Compound, Symmetry, Method, Result
CrNiPt3, Cmcm, r2SCAN, elastic stiffness constant C44 119 GPa; elastic stiffness constant C55 151 GPa; elastic stiffness constant C66 118 GPa
Mg3(BO3)(OH)3, P6_3/m, r2SCAN, ratio of bulk to shear moduli (K/G) 1.73; longitudinal wave speed cL 8.60 km s⁻¹; transverse acoustic velocity 4.92 km s⁻¹; average acoustic velocity 5.46 km s⁻¹; Debye temp. 796 K; minimum lattice thermal conductivity κ_min 2.5 W/m·K
RbPbCoCl5, C2/c, r²SCAN+U+rVV10, site-averaged Co spin moment (incl. induced contributions) 3 μ_B
MgRu3B4, Cmcm, r2SCAN, volume per atom 10.3 Å3/atom
ScMgPdPt, P4mm, r2SCAN, Fermi-level DOS projected onto Sc 3d orbitals (per eV per Sc atom) 0.50; Fermi-level DOS projected onto Pd 4d orbitals (per eV per Pd atom) 0.19; Fermi-level DOS projected onto Pt 5d orbitals (per eV per Pt atom) 0.25
Ba6Te2Se3S, C2/m, r²SCAN+rVV10, volume per atom 37.8 Å3/atom
NaMgGaF6, P-31c, r2SCAN, electric field gradient Vzz at F 7.78 ×10²¹ V/m²; EFG asymmetry (F) 0.60
Ba2Au7Ga12, P-3, r2SCAN, N(EF) 0.37 per eV per atom
InMoO4F, C2/m, HSE06, calculated min. direct gap 5.57 eV; bandgap calculated with spin–orbit coupling (SOC) 5.47 eV
Sr2Ga3Ge4, Cmce, r2SCAN, electric field gradient Vzz at Sr -1.51 ×10²¹ V/m²; EFG asymmetry (Sr) 0.01; abs(CQ) for Sr 11.1 MHz; highest-frequency Sr NQR line 1.86 MHz
Rb2AuBrF8, Immm, r²SCAN + spin-orbit coupling, magnitude of the valence-band spin splitting 0.00 meV; coefficient α of the SOC-induced valence-band spin splitting 0.00 eV Å; spin splitting of the conduction band 0.00 meV; conduction-band spin-splitting constant α 0.00 eV Å
Ru2ZrGa, P4/mmm, r2SCAN, ruthenium 4d occupation number per atom 7.4; centre of gravity of the occupied Ru 4d states with respect to the Fermi energy -2.14 eV; zirconium 4d occupation number per atom 2.9; centre of gravity of the occupied Zr 4d states with respect to the Fermi energy -2.86 eV; gallium 4s occupation number per atom 1.0; centre of gravity of the occupied Ga 4s states with respect to the Fermi energy -7.21 eV
Na4Ga3Si3O12Br sodalite, -, r2SCAN, gallium 4s occupation number per atom 0.5; occupied Ga 4s band center relative to the valence band maximum -6.01 eV; gallium 4p occupation number per atom 0.8; occupied Ga 4p band center relative to the valence band maximum -3.36 eV; silicon 3p occupation number per atom 0.9; occupied Si 3p band center relative to the valence band maximum -3.43 eV
Cs2YbIBrCl2, I4mm, r²SCAN+rVV10, mean Bader effective charge QB of Cs 0.84 e; mean Bader effective charge QB of Yb 1.56 e; mean Bader effective charge QB of I -0.78 e; mean Bader effective charge QB of Br -0.81 e; mean Bader effective charge QB of Cl -0.83 e
YZnGa5, P4/mmm, r2SCAN, ρλ product along the least favorable axis 14.2 ×10⁻¹⁶ Ω m²
IrPd5, P-6m2, r2SCAN, iridium 5d occupation number per atom 7.8; centre of gravity of the occupied Ir 5d states with respect to the Fermi energy -3.35 eV; palladium 4d occupation number per atom 9.2; centre of gravity of the occupied Pd 4d states with respect to the Fermi energy -2.67 eV